DFT results

crystal; space group; system; method; result
IrZn2Ge; -; (0001) film, about 8 Å thick (on the ordered crystal's own axes), with Cu for the outermost Zn; HSE06 hybrid DFT; electronic DOS in a window of about ±0.2 eV centered on the Fermi energy 0.397 states/eV per atom
FeRhAl2; No. 123; (110) surface plane, 6.2-Å-thick slab; BEEF-vdW; "electronic DOS in a window of about ±0.2 eV centered on the Fermi energy 0.720 states/eV per atom; electron spin polarization in an energy window around EF -49.83 %; largest on-site spin moment 2.168 μB"
Ta3Pd; Cmmm; (100) surface, 10.3 Å film; mTASK; electronic DOS in a window of about ±0.2 eV centered on the Fermi energy 0.859 states/eV per atom
SrAg2GaSi; No. 107; (100) surface plane, 6.7-Å-thick slab; SOGGA; electronic DOS in a window of about ±0.2 eV centered on the Fermi energy 0.571 states/eV per atom